N12 run on C2 O6 Rb1 Tl1 (space group R-3, no. 148), neutral Tl self-interstitial (Tl_{i}), supercell of 30 atoms finished: total spin magnetic moment of the cell = 0.991 Bohr magnetons, largest local magnetic moment (spin contribution) = 0.304 Bohr magnetons
TPSS run on KNaMg2P2 (space group P4mm), neutral P vacancy (site 2 of 2), 24-atom cell (remark: doubtful: the moment doesn't fit the electron count, so bands are partly filled on this k-mesh) finished: total spin magnetic moment of the cell = 0.783 Bohr magnetons, largest local magnetic moment (spin contribution) = 0.033 Bohr magnetons
r2SCAN meta-GGA run on Bi1 Br1 Sr4 Te2 (space group I4/mmm, no. 139), substitutional Se on the Br site (SeBr), substituted fraction x = 1/4 (remark: doubtful) finished: total spin magnetic moment of the cell = 0.204 Bohr magnetons, largest local magnetic moment (spin contribution) = 0.085 Bohr magnetons
TASK run on Ca2NH (space group Fd-3m), neutral H interstitial, 32-atom cell finished: total spin magnetic moment of the cell = 1 Bohr magnetons, largest local magnetic moment (spin contribution) = 0.138 Bohr magnetons
optB86b-vdW run on potassium tantalate (space group Pm-3m, no. 221), substitutional Rh on the Ta site (RhTa), substituted fraction x = 1/8 finished: total spin magnetic moment of the cell = 1.999 Bohr magnetons, largest local magnetic moment (spin contribution) = 0.896 Bohr magnetons
optB86b-vdW run on ordered Hf0.5Zr0.5SSe (space group P3m1, no. 156), substitutional I on the Se site (ISe) (site 4 of 4), substituted fraction x = 1/16 (remark: doubtful) finished: total spin magnetic moment of the cell = 0.288 Bohr magnetons, largest local magnetic moment (spin contribution) = 0.044 Bohr magnetons
DFT (PBEsol) run on Cl4 Cs2 O2 Os1 (space group I4/mmm, no. 139), substitutional S on the Cl site (SCl), 25% S-doped finished: total spin magnetic moment of the cell = 1 Bohr magnetons, largest local magnetic moment (spin contribution) = 0.354 Bohr magnetons
SCAN+rVV10 run on zinc sulfide (space group P3m1, no. 156), substitutional Ru on the Zn site (RuZn) (site 5 of 8), substituted fraction x = 1/24 finished: total spin magnetic moment of the cell = 2 Bohr magnetons, largest local magnetic moment (spin contribution) = 1.396 Bohr magnetons
DFT (PBEsol) run on ordered Mg0.5Zn0.5Ga2O4 (space group C2/m, no. 12), substitutional Cd on the Ga site (CdGa) (4-fold site), substituted fraction x = 1/8 finished: total spin magnetic moment of the cell = 1 Bohr magnetons, largest local magnetic moment (spin contribution) = 0.208 Bohr magnetons
DFT (PBEsol) run on Hg2Zn2Se3Te (space group P-4m2), neutral Zn-on-Se antisite (next to 4 Zn), 32-atom cell (remark: doubtful: the moment doesn't fit the electron count, so bands are partly filled on this k-mesh) finished: total spin magnetic moment of the cell = 0.867 Bohr magnetons, largest local magnetic moment (spin contribution) = 0.099 Bohr magnetons
PBEsol+SOC run on CdZnSSe (space group P-4m2), Cu substituting for Zn (next to 4 S), 1 in 8 (remark: doubtful: the moment doesn't fit the electron count, so bands are partly filled on this k-mesh) finished: total spin magnetic moment of the cell = 0.850 Bohr magnetons, largest local magnetic moment (spin contribution) = 0.278 Bohr magnetons, largest magnitude of the atomic orbital moment μ_L = 0.065 Bohr magnetons
PBE0 run on bismuth molybdenum oxide (Bi2MoO6) (space group P42/mnm, no. 136), substitutional Sn on the Bi site (SnBi), 25% Sn-doped finished: total spin magnetic moment of the cell = 1 Bohr magnetons, largest local magnetic moment (spin contribution) = 0.561 Bohr magnetons
r2SCAN meta-GGA run on potassium sodium manganese chloride (K2NaMnCl6) (space group I4/m, no. 87), substitutional Sr on the K site (SrK), substituted fraction x = 1/6 finished: total spin magnetic moment of the cell = 13 Bohr magnetons, largest local magnetic moment (spin contribution) = 4.359 Bohr magnetons
DD-r²SCANH run on As1 Ga4 N1 P2 (space group P-4m2, no. 115), substitutional Si on the As site (SiAs), substituted fraction x = 1/4 (remark: doubtful) finished: total spin magnetic moment of the cell = 1 Bohr magnetons
r2SCAN meta-GGA run on radium thorium nitride (RaThN2) (space group P63/mmc, no. 194), neutral vacancy on the Ra sublattice (VRa), supercell of 32 atoms (remark: doubtful: the moment doesn't fit the electron count, so bands are partly filled on this k-mesh) finished: total spin magnetic moment of the cell = 1.899 Bohr magnetons, largest local magnetic moment (spin contribution) = 0.158 Bohr magnetons
DFT (PBEsol) run on wakefieldite (yttrium orthovanadate), substitutional As on the O site (As_{O}), substituted fraction x = 1/24 finished: total spin magnetic moment of the cell = 1 Bohr magnetons, largest local magnetic moment (spin contribution) = 0.224 Bohr magnetons
DFT (PBEsol) run on strontium tetraborate (space group Pmn21, no. 31), substitutional H on the O site (HO) (site 3 of 4), substituted fraction x = 1/28 (remark: doubtful: the cell isn't fully relaxed) finished: total spin magnetic moment of the cell = 1 Bohr magnetons, largest local magnetic moment (spin contribution) = 0.173 Bohr magnetons
PBEsol+U run on Sr2SnO4 (space group P42/ncm), Mn substituting for Sn, 1 in 4 finished: total spin magnetic moment of the cell = 3.002 Bohr magnetons, largest local magnetic moment (spin contribution) = 3.026 Bohr magnetons
DFT (PBEsol) run on Y2Si2O7 (space group P21/m), B substituting for Si (site 1 of 2), 1 in 8 finished: total spin magnetic moment of the cell = 1 Bohr magnetons, largest local magnetic moment (spin contribution) = 0.336 Bohr magnetons
AM05 run on wurtzite-stannite MgCu2SiS4, substitutional Mo on the Mg site (MoMg), substituted fraction x = 1/4 finished: total spin magnetic moment of the cell = 2 Bohr magnetons, largest local magnetic moment (spin contribution) = 1.504 Bohr magnetons
DFT (PBEsol) run on As4 Cd2 Ge1 (space group Pnma, no. 62), substitutional vanadium on the Cd site, substituted fraction x = 1/8 (remark: doubtful: the moment doesn't fit the electron count, so bands are partly filled on this k-mesh) finished: total spin magnetic moment of the cell = 2.89 Bohr magnetons, largest local magnetic moment (spin contribution) = 2.098 Bohr magnetons
r2SCAN meta-GGA run on cubic BaZrO3 (space group Pm-3m), Cr substituting for Zr, 25% Cr finished: total spin magnetic moment of the cell = 2 Bohr magnetons, largest local magnetic moment (spin contribution) = 1.944 Bohr magnetons
r2SCAN meta-GGA run on strontium phosphide (SrP4) (space group P21/c, no. 14), neutral vacancy on the P sublattice (VP) (3-fold site), supercell of 30 atoms finished: total spin magnetic moment of the cell = 1 Bohr magnetons, largest local magnetic moment (spin contribution) = 0.229 Bohr magnetons
r2SCAN meta-GGA run on tetragonal red lead, substitutional P on the O site (PO) (site 1 of 2), substituted fraction x = 1/16 finished: total spin magnetic moment of the cell = 1 Bohr magnetons, largest local magnetic moment (spin contribution) = 0.487 Bohr magnetons